First-principles data

Task: estimate the r2SCAN+rVV10 result for molybdenum phosphide (10$\bar{1}$0) on barium hydride iodide (001).
Answer: shortest distance across 3.36 Å and interface dipole 0.201 eV

Q: What does r2SCAN give for the Y-Ga compound YGa$_{2}$ (I4$_{1}$/amd)?
A: The density is 6.06 g/cm³, the energy above competing phases is 14 meV/atom, the cohesive energy is 4.03 eV/atom and the states at Fermi level is 0.43 per eV per atom.

Task: estimate the r2SCAN+rVV10 with HSE06 band edges result for Fm-3m LiF(100) on Fm-3m BaO(100), fit 2.
Answer: valence offset (film less substrate) -4.67 eV and conduction offset (film less substrate) 3.95 eV

Task: estimate the r2SCAN+rVV10 result for zinc telluride (110) on RbLuSe$_{2}$(10$\bar{1}$4).
Answer: work of separation 0.381 J/m², shortest distance across 2.49 Å and interface dipole 0.974 eV